Calculated properties

At the r2SCAN level, MgInSi in P21/c shows a calculated band gap of 0.00 eV.
At the HSE06 level, LiK2CsGe2Si2 in Pnma shows a calculated band gap of 1.91 eV.
At the r2SCAN+rVV10 level, BiInNb3 in Cmce shows a calculated band gap of 0.00 eV.
At the r2SCAN+rVV10 level, BiLaSbO6 in P2_1/c shows a calculated band gap of 1.27 eV.
According to r2SCAN, Ag3VO4 in R3m has a calculated band gap of 1.00 eV.
At the r2SCAN level, Ru2TaIn in Fm-3m shows a calculated band gap of 0.00 eV.
According to HSE06, MoCsO3F in I-42m has a calculated band gap of 2.88 eV.
At the HSE06 level, Ta2Sn4Hf2O13 in P1 shows a calculated band gap of 2.23 eV.
According to r2SCAN, AlSr2S3 in C2 has a calculated band gap of 2.08 eV.
At the r2SCAN level, BaYO4B in Ama2 shows a calculated band gap of 4.28 eV.
At the r2SCAN level, AlMnO2 in R-3m shows a calculated band gap of 0.45 eV.
According to HSE06, Mo2BO3F3 in R32 has a calculated band gap of 3.75 eV.